Calculated properties

Σ3 (111)[1-10] symmetric tilt grain boundary of CsCl-structured NiAl with substitutional Cl on Al sites (1.76 solute atoms/nm²) was studied in RPBE (remark: not checked against measurements), where its segregation energy from the same sort of site in bulk NiAl (negative if bound) (most stable site) equals -0.87 eV.